Simulation summary

[DD-PBE0 on HSE06 geometries] monoclinic hafnium oxide (space group P2_1/c, monoclinic), Ti on the Hf site complexed with Ba on the Hf site, charge -1, spin 1/2, about C1 symmetry, nucleus: Hf with 7 O at 1.98 to 2.31 Å, 2.23 Å from the atom with the most spin (remark: this charge is never the stable one; the isotropic part lacks core polarization): ¹⁷⁷Hf Fermi contact hyperfine interaction = -17.3 MHz, dipolar ¹⁷⁷Hf hyperfine coupling constant T (A∥ = a_iso + 2T) = 0.56 MHz